First-principles data

Within HSE06 on r²SCAN geometries, substitutional Zn on the Al site at the As-core 90° Shockley partial in aluminum arsenide (No. 216) (Burgers vector 1/6⟨112⟩, line along ⟨110⟩, glide plane (111), core structure: glide set, with the double-period reconstruction, one defect per 16.1 Å of line) (remark: not checked against measurements) is found to have a most stable charge state (at the core, Fermi level at mid-gap) of -1 e, a most stable charge state (in the bulk, Fermi level at mid-gap) of -1 e and a transition level above the bulk valence band (0/-1, in the bulk) of 0.12 eV.
Within r²SCAN on HSE06 geometries, a Cu interstitial complexed with a substitutional Al impurity at the Hf site in monoclinic hafnia (charge -1, spin 1/2, about C1 symmetry, nucleus: O with 1 Al at 1.89 Å, 1 Cu at 1.95 Å and 2 Hf at 2.12 to 2.16 Å, 1.95 Å from the atom with the most spin) (remark: this charge is never the stable one; in a test radical the isotropic part was over 25% off the all-electron value) is found to have an isotropic ¹⁷O hyperfine coupling a of -28.3 MHz and an axial ¹⁷O hyperfine coupling b (A∥ = a + 2b) of -11.0 MHz.